Calculated properties

| Compound | Space group | Functional | Modulus of rigidity [GPa] | Elastic modulus (E) [GPa] |
|---|---|---|---|---|
| PdGeSe | Pca2₁ | r2SCAN+rVV10 | 58 | 148 |